When a (010)-oriented Cd4HgS4Se surface in Imm2 (8.3 Å film) is calculated with PBEsol, the ionization potential is 5.64 eV.
When a (110)-oriented CoCuAl2 surface in Fm-3m (6.1 Å film) is calculated with r2SCAN+rVV10, the density of states within about 0.2 eV of the Fermi level is 0.564 states/eV per atom.
When a neutral W-on-Nb antisite (next to 4 Nb and 4 W) in Nb3W4 in R-3m (28-atom cell) is calculated with r²SCAN, the mean outward shift of the defect site's first shell of neighbours is -0.016 Å and the largest shift of a host atom is 0.021 Å.
We ran vdW-DF2 on a nanosheet of ZrI2 and found that its electron affinity is 4.01 eV.
We ran PBEsol on HfAu in Pmma and found that its elastic Debye temperature is 166.4 K.
When In6N3PAs2 in P31m is calculated with PBEsol, the lowest optical phonon at the zone centre (negative if imaginary) is 50.26 cm⁻¹.
When Hf3Ti2TaN6 in C2/m is calculated with PBEsol, the formation energy is -1.75 eV per atom.
When WIrRh in P21/m is calculated with HISS, the density of states within about 0.2 eV of the Fermi level is 0.433 states/eV per atom.